DFT (PBEsol) predicts that Ru2Fe4CoNi5 (space group I4mm, No. 107) (remark: doubtful: the cell and its end members may not have kept one structure) has an alloy formation enthalpy from the P4/mmm parent compounds RuFe2Ni3 and RuFe2Co3 of -7.824 meV per atom.